First-principles data

HSE06 gives the (001) surface of Sc2ZrN3 (Immm) (4.8 Å film) (remark: doubtful: it includes the strain energy of another functional's geometry) a surface energy of 2.96 J/m².